Simulation summary

When the (001) face of tetragonal Sr2CuO4 in I4/mmm, No. 139 (6.0-Å-thick slab) is calculated with LDA (remark: doubtful), the surface energy per unit area is 0.72 J m⁻².

We ran MACE-MPA-0 (machine-learned potential) on the (001) face of orthorhombic ZnSn2O5 in Cmcm, No. 63 (15.6-Å-thick slab) and found that its surface energy per unit area is 1.44 J m⁻².

When the (001) surface of Al in Fm-3m (16.1 Å film) is calculated with EAM (force field), the surface energy per unit area is 1.00 J m⁻². Experiment gives Al (fcc, Fm-3m) a mean surface energy of 1.14 J/m².

We ran PET-MAD-S 1.6 (machine-learned potential) on the (10-10) face of 1T-PtTe2 (14.0-Å-thick slab) and found that its surface energy per unit area is 0.61 J m⁻².